Computed values

A two-dimensional structure of Cl$_{4}$Cr$_{2}$FeInO$_{4}$ was studied in RPBE (remark: not the ground state; doubtful: it includes the strain energy of another functional's geometry), where its E$_{mix}$ (reference: InCr$_{3}$O$_{4}$Cl$_{4}$ and InFe$_{3}$O$_{4}$Cl$_{4}$ sheets of the same type) equals 5.559 meV per atom.